Calculated properties

crystal  symmetry  system  experiment  theory  remark  result
monoclinic V3As2Se3  Pm  -  -  r2SCAN+rVV10  -  V/N 19 A^3/atom
Ti3Mn2C  R32  (10-11) surface  -  r²SCAN  -  E_surf 2.1 J/m²
PdH  Fm-3m  -  bulk modulus = 130 GPa (298 K, DAC XRD compression)  r²SCAN  -  bulk modulus B 188 GPa
Ba2CaRuSb3  P-1  -  -  r²SCAN  the magnetic order is undecided  total magnetic moment per atom 0.0 μB/atom